Simulation summary

* LaGe5 [Immm]: HSE06 hybrid DFT near-Fermi-level density of states (DOS, window half-width ≈ 0.4 eV) 0.346 states/eV per atom
* SbP [P-1], neutral P-on-Sb antisite, 36-atom cell: rVV10 (remark: doubtful: the cells may differ in a second way, such as a distortion that only some of them made, so their differences needn't come from the stated change) near-Fermi-level density of states (DOS, window half-width ≈ 0.4 eV) 0.176 states/eV per atom
* Al2Bi2SrO7 [#155], Ge atom occupying an Al lattice site, 1 in 8: LAK (remark: doubtful: the moment doesn't fit the electron count, so bands are partly filled on this k-mesh) total magnetic moment per cell 0.501 Bohr magnetons, largest on-site spin moment 0.045 Bohr magnetons
* RuWV4 (1 0 0) [#65], 6.3 Å film: r2SCAN+SOC surface energy γ 3.2 J m-2
* AuZr4As [#124]: r2SCAN meta-GGA lattice constant a 6.652 Å, c lattice constant 5.563 Å, ρ_calc 8.592 g/cm^3, average nearest-neighbor distance 2.824 Å, minimum distance between any two atoms 2.781 Å
* Pd4GeSi3 [Pm], Zn substituting for Si (site 3 of 3), 1 in 12: HSEsol near-Fermi-level density of states (DOS, window half-width ≈ 0.4 eV) 0.210 states/eV per atom
* RuCaBa2Se6 [#12]: SOGGA near-Fermi-level density of states (DOS, window half-width ≈ 0.4 eV) 0.672 states/eV per atom, spin polarization P close to the Fermi level -3.24 %, largest on-site spin moment 0.118 Bohr magnetons
* AgGeTaO5 [#15]: optPBE-vdW calculated widest band gap in the vicinity of the Fermi level 2.278 eV, calculated E_gap (HOMO-LUMO) 2.278 eV
* germanium telluride (GeTe), Se atom occupying a Te lattice site in a sheet, 25% Se: HSE06 hybrid DFT thickness excluding van der Waals radii 1.565 Å, mean dopant-site bond length (CN = 3) 2.558 Å, areal strain based on area per atom -3.389 %
* ScAgGa [P63/mmc], Ta substituting for Sc, 1 in 12: SevenNet-l3i5 (machine-learned potential) energy of substitution 1.7 eV
* Ba2ScPd4Sb3 [P-4m2], Bi substituting for Sb (5-fold site), 6.67% Bi: r2SCAN+SOC near-Fermi-level density of states (DOS, window half-width ≈ 0.4 eV) 0.533 states/eV per atom
* FeNbSe2 [#14]: HSE06+D3(BJ) largest on-site spin moment 2.943 Bohr magnetons